Simulation summary

a-In–Ga–Zn–O with cation ratio In:Ga:Zn = 1:3:6, In atom (neighbours O at 2.07, 2.13, 2.14, 2.16 and 2.18 Å; nearest metal Ga at 3.06 Å; 4.21 Å from the defect) at an O vacancy (charge +1; the missing O was bonded to 1 Ga and 3 Zn; nearest metals Zn at 1.8 Å, Zn at 2.1 Å, Zn at 2.3 Å, Ga at 2.7 Å and Zn at 2.9 Å) by HSE06 on r²SCAN geometries (remark: a learned potential made the glass; this form is never the stable one in HSE06) -> l = 0 component of the spin population in the atom's PAW augmentation sphere 0.001 electrons, p-projected spin density integrated over the atomic PAW sphere 0.000 electrons, d component of the site-projected spin magnetisation (PAW sphere) 0.000 electrons
a-In–Ga–Zn–O with cation ratio In:Ga:Zn = 2:3:1, In atom (neighbours O at 2.04, 2.11, 2.14, 2.20 and 2.25 Å; nearest metal Zn at 3.06 Å; 4.73 Å from the defect) at an O vacancy (charge +1; the missing O was bonded to 1 In, 1 Ga and 2 Zn; nearest metals Zn at 1.9 Å, Zn at 1.9 Å, Ga at 2.0 Å, In at 2.4 Å and In at 3.3 Å) by LAK on r²SCAN geometries (remark: a learned potential made the glass; the structure isn't a minimum in HSE06; this form is never the stable one in HSE06) -> l = 0 component of the spin population in the atom's PAW augmentation sphere 0.002 electrons, p-projected spin density integrated over the atomic PAW sphere 0.000 electrons, d component of the site-projected spin magnetisation (PAW sphere) 0.000 electrons
gallium zinc oxide (amorphous, 1 Ga per 1 Zn), O atom (neighbours Ga at 1.78 Å (which has 3 O), Ga at 1.82 Å (4 O); 2.78 Å from the defect) at an O vacancy holding two H (charge +1; as H2; the missing O was bonded to 2 Ga and 2 Zn; nearest metals Ga at 1.9 Å, Zn at 2.4 Å, Zn at 3.0 Å, Zn at 3.0 Å and Ga at 3.1 Å) by r2SCAN meta-GGA (remark: a learned potential made the glass; this form is never the stable one in HSE06) -> l = 0 component of the spin population in the atom's PAW augmentation sphere 0.005 electrons, p-projected spin density integrated over the atomic PAW sphere 0.046 electrons
indium zinc oxide (amorphous, 1 In per 1 Zn), Zn atom (neighbours O at 1.95, 1.99, 2.04 and 2.09 Å; nearest metal Zn at 2.80 Å; 2.08 Å from the defect) at an O vacancy (charge +1; the missing O was bonded to 2 In and 1 Zn; nearest metals In at 2.0 Å, Zn at 2.1 Å, In at 2.2 Å, In at 3.1 Å and In at 3.3 Å) by r2SCAN meta-GGA (remark: a learned potential made the glass; it may ionize in a larger cell; this form is never the stable one in HSE06) -> l = 0 component of the spin population in the atom's PAW augmentation sphere 0.004 electrons, p-projected spin density integrated over the atomic PAW sphere 0.006 electrons, d component of the site-projected spin magnetisation (PAW sphere) 0.006 electrons